DFT results

Q: What does PBEsol ΔSCF on r²SCAN+rVV10 geometries give for a surface Cu atom (bonded to 9 Cu, and to Si of the adsorbate; level with the adsorbate-free surface's top heavy atom; Cu-Cu 2.49 to 2.59 Å, Cu-adsorbate Si 2.36 Å; one of 2 alike) beside reacted Si2H6 (split into 2 × SiH3 (on Cu)) on bare Cu(111) surface (at a coverage of 1.14/nm²) (remark: its lab check passed, but had no case like this; other products may be lower)?
A: The core-level Cu 2p3/2 binding energy (from the Fermi level, calibrated to one measured line) is 932.98 eV and the core-level Cu 2p3/2 binding-energy shift (relative to the substrate's own line) is 0.17 eV.